First-principles data

rhombohedral RuW6C7 in R3m, #160
functional: DFT-r2SCAN
computed band gap: 0.0 eV

hexagonal BeKAs in P63/mmc, #194
functional: DD-RSH-CAM with spin-orbit coupling
computed band gap: 2.0 eV

L10 NiCo
functional: DFT-r2SCAN
computed band gap: 0.0 eV

Ga3Mo4Lu2C3 i-MAX phase
functional: DFT-r2SCAN
computed band gap: 0.0 eV